Calculated properties

formula & space group & functional & remark & result & expt. \\
\hline
K4TeO5 & I4 & DFT-r2SCAN & or more & m$_{h}$* along the lightest direction 50.00 mₑ; m$_{h}$* along the heaviest direction 50 mₑ & - \\
chalcopyrite ZnGeP$_{2}$ & - & DFT-r2SCAN & - & m$_{h}$* along the lightest direction 0.37 mₑ; m$_{h}$* along the heaviest direction 0.40 mₑ; DOS effective mass m$_{d}$* for holes 0.53 mₑ; separation ΔE between the top valence band and the next lower band at the hole band edge 0.08 eV; closest approach in energy of the top valence band to the next lower band around the VBM 0.01 eV; energy separation between the VBM and the opposite-spin valence band edge 0.00 eV & hole mass = 0.5 m_e (260 to 430 K, transport) \\